DFT results

AlGaMn (Amm2) | r²SCAN | max. atomic moment: 2.38 μ_B | μ_0M_s: 0.00 T | absolute spin polarisation at the Fermi level: 0.00 % | E(lowest non-FM order) − E(FM): -34 meV per magnetic atom